Simulation summary

At the DFT (PBEsol) level, Ba2ZrSnO6 [P4/mmm, #123] shows an enthalpy of formation of -2.87 eV atom⁻¹.
At the DFT (LDA) level, SnZnS2 [P-6m2, #187] shows an enthalpy of formation of -0.49 eV atom⁻¹.
At the rev-vdW-DF2 level, Zr2STe3 [P-3m1, #164] shows an enthalpy of formation of -0.97 eV atom⁻¹.
According to DFT (PBEsol), MoTi2NbN4 [P2/m, #10] has an enthalpy of formation of -1.39 eV atom⁻¹.
At the PET-OMat-S (machine-learned potential) level, a sheet of GeBi2Te4 shows an enthalpy of formation of -0.16 eV atom⁻¹.
At the MACE-MPA-0 (machine-learned potential) level, KTiPCl [R3m, #160] shows an enthalpy of formation of -1.05 eV atom⁻¹.
At the DFT (r2SCAN) level, NbZr2CN2 [Immm, #71] (remark: doubtful: it includes the strain energy of another functional's geometry) shows an enthalpy of formation of -1.47 eV atom⁻¹.
According to DFT (r2SCAN), Ga2AlP3 [P6_3mc, #186] has an enthalpy of formation of -0.59 eV atom⁻¹.